Computed values

a free-standing α-Al2O3(11-20) thin film (corundum, R-3c, 6 cation layers) (2 adsorbed NH3 per face per 36 Å² surface unit cell, indices based on a 4.8 × 4.8 × 13.0 Å unit cell) was studied in PBEsol on r2SCAN+rVV10 geometries (remark: not checked against measurements), where its E_surf (mean of both faces, relative to the crystal and free NH3 at 0 K) equals 0.69 J m⁻², its E_rel (refs. bulk R-3c α phase and free NH3, 0 K) equals 127.3 meV per cation and its ΔE_ads per NH3 vs. the bare slab (exothermic if negative) equals -1.628 eV. an unsupported 6-cation-layer (010) slab cleaved from ferroelectric o-HfO2 (Pca21) (polar c axis, 1×2 supercell, clean surfaces) was studied in HSE06 on r2SCAN+rVV10 geometries (remark: not checked against measurements), where its E_surf (mean of both faces) equals 1.93 J m⁻², its energy with respect to the bulk monoclinic (P21/c) phase equals 600.2 meV per cation, its parent-crystal ΔE vs. bulk monoclinic (P21/c) equals 72.4 meV per cation and its unsigned vacuum potential jump ΔV_vac between opposite faces equals 0.00 eV. a free-standing (101) film of 5 cation layers cut from tetragonal (P42/nmc) ZrO2 (indexed on a 3.6 × 3.6 × 5.2 Å cell, with 2 H2O taken up on each face per 45 Å² cell) was studied in one-shot HSE06 on r2SCAN+rVV10 orbitals and geometries (remark: the same calculation in r2SCAN+rVV10 missed its lab check), where its E_surf (mean of both faces, relative to the crystal and free H2O at 0 K) equals 0.30 J m⁻² and its ΔE_ads per H2O vs. the bare slab (exothermic if negative) equals -1.222 eV. Within r2SCAN+rVV10, a free-standing (100) slab of antipolar orthorhombic (Pbca) Hf0.5Zr0.5O2 with 7 cation layers (indexed with a = 10.0 Å, b = 5.2 Å, c = 5.1 Å, alternating Hf/Zr layers, no adsorbates) (remark: not checked against measurements) is found to have an E_surf (mean of both faces) of 2.31 J m⁻², an energy with respect to the bulk monoclinic (P21/c) phase of 569.0 meV per cation, a parent-crystal ΔE vs. bulk monoclinic (P21/c) of 21.6 meV per cation and an unsigned vacuum potential jump ΔV_vac between opposite faces of 0.15 eV. Within optB88-vdW//rev-vdW-DF2, a (103)-oriented surface of tetragonal ZrAl3 intermetallic (I4/mmm, #139) (outer planes as cut: Al/Al/Al/Zr at depths of 0.0/0.4/0.8/1.2 Å, axes: 4.0 × 4.0 × 17.3 Å) (remark: not checked against measurements) is found to have an E_surf (at mid-range chemical potentials) of 1.66 J m⁻². Within r2SCAN+rVV10, an unsupported (101) slab of rutile TiO2 (space group P42/mnm) containing 6 cation layers (pristine surface) (remark: not checked against measurements) is found to have an E_surf (mean of both faces) of 1.46 J m⁻² and an unsigned vacuum potential jump ΔV_vac between opposite faces of 0.01 eV. Within RPBE//rev-vdW-DF2, a (110)-oriented surface of orthorhombic IrSi (iridium silicide) (Pnma, #62) (outer planes as cut: Si/Ir2/Si/Si at depths of 0.0/0.5/1.0/1.4 Å, axes: 5.6 × 3.3 × 6.3 Å) (remark: not checked against measurements) is found to have an E_surf of 1.86 J m⁻². Within RPBE on rescaled PBEsol geometries, a (153)-oriented surface of CoSi2 (cobalt silicide) (structure: fluorite (C1), reconstruction: none, vicinal to: (111), terrace termination: full Si-Co-Si layer, edge termination: third lowest in PBEsol energy at mid-range μ, least coordinated atom: Co (CN 4), Si deficiency relative to bulk and terraces: 1 per period) (remark: not checked against measurements) is found to have an E_surf (chemical potentials midway between the pure elements' limits) of 1.83 J m⁻².